Calculated properties

Crystal	Symmetry	System	Functional	Result
HfCs₂O₃	Cmcm, #63	ion: Bi3+	r²SCAN with spin-orbit coupling, ΔSCF scaled to measurement	A-band (¹S_0 → ³P_1) absorption energy EA of trivalent bismuth 3.08 eV; Bi³⁺ emission band position 1.89 eV
ScLiCs₂Br₆	P6₃mc, #186	-	r²SCAN with spin-orbit coupling, ΔSCF scaled to measurement	A-band (¹S_0 → ³P_1) absorption energy EA of trivalent bismuth 3.30 eV